{"formula": "LaIrCuZn", "sg": "R3m", "xc": "MACE-MPA-0 (machine-learned potential)", "volume [Å³/atom]": 20}